Computed values

Compound	Space group	Case	Theory	Remark	Result
tetragonal AgSc$_3$Mg$_4$	P4/mmm, No. 123	cadmium substituting for scandium ($\mathrm{Cd_{Sc}}$) (14-fold site), sublattice concentration 1/12	AM05	-	density of states within about 0.4 eV of the Fermi level 0.817 states/eV per atom
beta-AuTi$_3$	-	manganese substituting for titanium ($\mathrm{Mn_{Ti}}$), sublattice concentration 1/24	DFT (r2SCAN)	doubtful: the cells may be in different spin or electronic states, so their differences needn't come from the stated change	density of states within about 0.4 eV of the Fermi level 0.828 states/eV per atom
tetragonal Al$_2$Zn$_2$Mg	I4/mmm, No. 139	silver substituting for zinc ($\mathrm{Ag_{Zn}}$), sublattice concentration 1/10	DFT (LDA)	-	density of states within about 0.4 eV of the Fermi level 0.335 states/eV per atom
B8 aluminum phosphide	-	lithium substituting for aluminum ($\mathrm{Li_{Al}}$), sublattice concentration 1/18	DFT (r2SCAN)	-	density of states within about 0.4 eV of the Fermi level 0.274 states/eV per atom
trigonal Sn$_2$PdPt$_3$La$_2$	P3m1, No. 156	neutral vacancy on the lanthanum sublattice ($\mathrm{V_{La}}$) (8-fold site), 32-atom host supercell	DFT-PBEsol	-	density of states within about 0.4 eV of the Fermi level 0.555 states/eV per atom
niobium gallium carbide MAX phase	-	-	rMS-RPBEl	-	density of states within about 0.4 eV of the Fermi level 0.395 states/eV per atom
monoclinic ZnSnBaSb$_2$	Cc, No. 9	-	hybrid DFT (HSE06)	-	density of states within about 0.4 eV of the Fermi level 0.091 states/eV per atom
RuPtNi2Al4	P4mm	neutral Ru vacancy, 32-atom cell	vdW-DF-cx	-	density of states within about 0.4 eV of the Fermi level 0.411 states/eV per atom
tetragonal Au$_2$Ti	I4/mmm, No. 139	-	BLYP	-	density of states within about 0.4 eV of the Fermi level 0.689 states/eV per atom; spin polarisation near the Fermi level 30.40 %; largest spin moment on one atom 0.381 μB
monoclinic Ni$_5$Pt$_2$Fe$_2$Mn	C2/m, No. 12	-	HSEsol	-	density of states within about 0.4 eV of the Fermi level 0.283 states/eV per atom; spin polarisation near the Fermi level -33.03 %; largest spin moment on one atom 3.913 μB
monoclinic Al$_6$NiCo$_5$	P2/m, No. 10	-	SG4	-	density of states within about 0.4 eV of the Fermi level 0.547 states/eV per atom
tetragonal Al$_4$FeMn$_3$	P4/mmm, No. 123	-	DFT (r2SCAN)	-	density of states within about 0.4 eV of the Fermi level 0.645 states/eV per atom; spin polarisation near the Fermi level -32.21 %; largest spin moment on one atom 2.684 μB
LiCu2Si	Fm-3m	Fe substituting for Cu, 1 in 16	DFT (r2SCAN)	-	density of states within about 0.4 eV of the Fermi level 0.226 states/eV per atom; spin polarisation near the Fermi level -5.33 %; largest spin moment on one atom 2.397 μB
tetragonal gadolinium tetraboride (GdB$_4$)	P4/mbm, No. 127	gallium substituting for boron ($\mathrm{Ga_{B}}$) (site 3 of 3), sublattice concentration 1/32	hybrid DFT (HSE06)	-	density of states within about 0.4 eV of the Fermi level 0.103 states/eV per atom; spin polarisation near the Fermi level -7.26 %; net spin moment of the cell 56.18 μB; largest spin moment on one atom 7.024 μB
WP2	Cmc21	-	HISS	-	density of states within about 0.4 eV of the Fermi level 0.114 states/eV per atom
cubic RhNb$_{15}$	Pm$\bar{3}$m, No. 221	-	hybrid DFT (HSE06)	-	density of states within about 0.4 eV of the Fermi level 0.965 states/eV per atom